Computed values

Calculations on C2N3Zr5 (I4/mmm, tetragonal) with LDA yield a density of states within about 0.2 eV of the Fermi level of 0.276 states/eV per atom.
With HSE06+D3(BJ), we obtain for Sr2SnI6 (R-3m) a theoretical widest gap near the Fermi level of 2.448 eV and a theoretical gap between filled and empty levels of 2.448 eV.
With HSE06, we obtain for Zn_Cd (site 2 of 7) in ordered Mg0.125Cd0.875S0.5Se0.5 (P1, triclinic) (substitution level 1/14) (remark: doubtful: it includes the strain energy of another functional's geometry) a substitution energy of -0.19 eV.
With r2SCAN+D3(BJ), we obtain for In_Zn in Ba3P4Zn2 (C2/m, monoclinic) (substitution level 1/8) (remark: doubtful) a net spin moment of the cell of 0.330 μB and a largest spin moment on one atom of 0.015 μB.
With r2SCAN, we obtain for Ti4MoIr5 (P4/mmm) a density of states within about 0.2 eV of the Fermi level of 0.836 states/eV per atom.
Calculations on neutral Vac_Si in CMo2Si (P-6m2, hexagonal) (supercell of 36 atoms) with r2SCAN yield a mean outward shift of the defect site's first shell of neighbours of 0.002 Å and a largest shift of a host atom of 0.125 Å.
Calculations on the (001) facet of AgCu3 (P4/nmm, tetragonal) (d_slab = 13.7 Å) with LDA yield a work function of 4.60 eV.
Calculations on the (001) facet of Br4Cl2ReTl2 (C2/m, monoclinic) (d_slab = 5.9 Å) with HSEsol (remark: not the ground state) yield a largest spin moment on one atom of 2.596 μB.
With r2SCAN, we obtain for AlRu3Sc2 (Cmmm, orthorhombic) a lattice constant a of 4.359 Å, a lattice constant b of 13.24 Å, a lattice constant c of 3.174 Å, a density of 7.617 g/cm³, a mean distance to the nearest neighbour of 2.663 Å and a shortest distance between two atoms of 2.650 Å.
Calculations on ordered Ta0.25Nb1.75N (P3m1, trigonal) with HISS yield a density of states within about 0.4 eV of the Fermi level of 0.337 states/eV per atom.
With GW (G0W0 from r2SCAN), we obtain for Ru substituting for Ti in β-Al2TiO5 (Cmcm) (1 in 6) a theoretical widest gap near the Fermi level of 2.246 eV and a theoretical gap between filled and empty levels of 2.246 eV.
Calculations on AuGa2Pt (P-3m1, trigonal) with PBEsol yield an energy of formation of -0.43 eV/atom.